Calculated properties

- Sb$_4$S$_3$SeTe$_2$, two-dimensional crystal, +2.4% uniaxial strain in its plane, at right angles to a shortest lattice vector, other dimensions held: PBE+D3(BJ) (remark: doubtful) VBM depth below vacuum 5.1 eV
- GaSe, two-dimensional crystal: PW91 VBM depth below vacuum 5.9 eV
- Pb2SSe, sheet: HSE06@PBE (remark: doubtful) VBM depth below vacuum 4.7 eV
- WTe$_2$, two-dimensional crystal: DFT-r2SCAN VBM depth below vacuum 4.9 eV
- GaIn$_3$Se$_3$S, two-dimensional crystal, +1.5% biaxial strain in its plane: DFT-PBEsol VBM depth below vacuum 6.0 eV
- GeSb2Se2Te2, sheet, +2.25% uniaxial strain along a shortest lattice vector: DFT-PBEsol (remark: doubtful) VBM depth below vacuum 5.6 eV
- As$_2$Te$_3$, two-dimensional crystal, +1.6% biaxial strain in its plane: DFT-PBEsol VBM depth below vacuum 4.9 eV
- SnGePCl, sheet: LAK VBM depth below vacuum 5.8 eV
- PtSnZr$_2$Se$_8$, two-dimensional crystal: DFT-HSE06 VBM depth below vacuum 6.1 eV
- CrBr$_3$, two-dimensional crystal: WC VBM depth below vacuum 6.4 eV
- Sn$_3$GeS$_8$, two-dimensional crystal, +2% uniaxial strain along a shortest lattice vector: DFT-PBEsol VBM depth below vacuum 6.7 eV
- ZrSSe, two-dimensional crystal: DFT-HSE06 (remark: doubtful) VBM depth below vacuum 6.2 eV
- PbO, two-dimensional crystal: DFT-PBEsol VBM depth below vacuum 4.7 eV
- MgI$_2$, two-dimensional crystal, +1.6% uniaxial strain in its plane, at right angles to a shortest lattice vector, other dimensions held: PBE+D3(BJ) VBM depth below vacuum 6.4 eV
- TiHfS$_2$Se$_2$, two-dimensional crystal, +1.5% uniaxial strain along a shortest lattice vector, other dimensions held: DFT-r2SCAN VBM depth below vacuum 5.9 eV
- GeS, two-dimensional crystal: AM05 VBM depth below vacuum 4.6 eV
- MoO3, sheet, +3% biaxial strain in its plane: PBE0@PBE VBM depth below vacuum 10.2 eV
- Mo$_2$SeTe$_3$, two-dimensional crystal, +1% uniaxial strain in its plane, at right angles to a shortest lattice vector: optB88-vdW (remark: doubtful) VBM depth below vacuum 5.1 eV
- MoWS$_4$, two-dimensional crystal, +1% biaxial strain in its plane: DFT-HSE06 VBM depth below vacuum 6.3 eV
- PbSe, two-dimensional crystal: HSE03 VBM depth below vacuum 4.6 eV
- As, two-dimensional crystal, +3% uniaxial strain in its plane, at right angles to a shortest lattice vector, other dimensions held: revTPSS VBM depth below vacuum 4.6 eV
- Ge$_2$MoCrTe$_6$, two-dimensional crystal, +2% uniaxial strain in its plane, at right angles to a shortest lattice vector, other dimensions held: PW91 VBM depth below vacuum 5.2 eV
- Ga2SeS, sheet: revTPSS (remark: doubtful) VBM depth below vacuum 6.0 eV
- GeSe, two-dimensional crystal, +2.25% uniaxial strain along a shortest lattice vector: DFT (LDA) VBM depth below vacuum 4.6 eV
- SnBr$_2$, two-dimensional crystal: DFT (LDA) VBM depth below vacuum 6.4 eV
- Bi$_2$SeTe$_2$, two-dimensional crystal: DFT-HSE06 (remark: doubtful) VBM depth below vacuum 6.3 eV
- PtSe$_2$, two-dimensional crystal: DFT-r2SCAN VBM depth below vacuum 6.0 eV
- SnGeHf2O6, sheet, +0.5% biaxial strain in its plane: DFT-PBEsol (remark: doubtful) VBM depth below vacuum 5.9 eV
- Sb$_2$Se$_2$Te, two-dimensional crystal, +0.75% uniaxial strain in its plane, at right angles to a shortest lattice vector: DFT-r2SCAN VBM depth below vacuum 5.7 eV
- GaIn$_3$S$_4$, two-dimensional crystal, -1% biaxial strain in its plane: DFT-PBE (remark: doubtful) VBM depth below vacuum 6.5 eV
- Bi$_2$OTe$_2$, two-dimensional crystal: DFT-PBE VBM depth below vacuum 5.0 eV
- CPH$_6$F, two-dimensional crystal: DFT-PBEsol (remark: doubtful) VBM depth below vacuum 6.8 eV